DFT results

With HSE, we obtain for ordered Sc$_{0.5}$Ga$_{0.5}$N(11$\bar{2}$0) surface (space group P3m1, trigonal) (t$_{film}$ = 6.8 Å) an EA of 2.13 eV.

With GGA-PBEsol, we obtain for InBNSb(11$\bar{2}$0) surface (space group P3m1, trigonal) (t$_{film}$ = 7.2 Å) an EA of 4.18 eV.

Calculations on a (001) slab of galena (PbS) (space group Fm$\bar{3}$m, cubic) (t$_{film}$ = 6.0 Å) with GGA-PBE yield an EA of 2.85 eV. Measurements on PbS (Fm-3m) find an electron affinity of 4.6 eV (300 K).

With GGA-PBEsol, we obtain for a sheet of Mo3TeSe5 (remark: doubtful) an EA of 4.03 eV.

With LDA, we obtain for a freestanding sheet of BiSbSe$_3$ (space group R3m, rhombohedral) (2 ML) an EA of 5.10 eV.

With r²SCAN, we obtain for the (11-20) surface of Ga2PAs (space group R3m) (7.8 Å film) an EA of 4.06 eV.

With HSE, we obtain for Cu$_2$S(001) surface (space group P4$_3$2$_1$2, tetragonal) (t$_{film}$ = 7.8 Å) an EA of 3.30 eV. In experiments on Cu2S (phase not stated), the electron affinity is 4.4 eV.

With r²SCAN, we obtain for ordered Cd$_{0.5}$Hg$_{0.5}$S$_{0.5}$Se$_{0.5}$(11$\bar{2}$0) surface (space group R3m, rhombohedral) (t$_{film}$ = 4.3 Å) an EA of 3.97 eV.

With r²SCAN+D3(BJ)-ATM, we obtain for ordered Sc$_{0.5}$Al$_{0.25}$In$_{0.25}$N(010) surface (space group Cm, monoclinic) (t$_{film}$ = 6.3 Å) an EA of 3.00 eV.

Calculations on TaNbO$_5$(010) surface (space group P2$_1$/m, monoclinic) (t$_{film}$ = 3.8 Å) with GGA-PBE yield an EA of 3.91 eV.

With r²SCAN+D3(BJ), we obtain for BCT-ZnO(100) surface (t$_{film}$ = 11.0 Å) an EA of 4.36 eV. In experiments on ZnO (wurtzite, P63mc), the electron affinity is 4.35 eV.

With GGA-PBEsol, we obtain for Te substituting for S in a sheet of InS (1 in 18) (remark: doubtful) an EA of 4.48 eV.

With HSE03, we obtain for a sheet of SnGeS4 an EA of 5.32 eV.

With HSE03, we obtain for ScGaZnO$_4$(11$\bar{2}$0) surface (space group R3m, rhombohedral) (t$_{film}$ = 6.5 Å) an EA of 2.94 eV.

With PBE0@PBE, we obtain for the (11-20) surface of LiBC (space group P63/mmc) (5.5 Å film) an EA of 2.79 eV.

With HSEsol, we obtain for ordered AlAs$_{0.5}$Sb$_{0.5}$(11$\bar{2}$0) surface (space group P3m1, trigonal) (t$_{film}$ = 4.2 Å) an EA of 3.60 eV.